Computed values

With PBEsol+D3, we obtain for BaSnF₆ (space group R-3m, rhombohedral) a calculated VBM–CBM gap of 4.53 eV. Calculations on 3R-MoSe₂ (space group R3m, rhombohedral) ((0001) biaxial strain, ε∥ = +2.4%, ε⊥ = 0) with DFT-LDA yield a strain-induced change in total energy of 15.67 meV atom⁻¹ and an average in-plane normal stress (+ tensile, − compressive) of 5.313 GPa.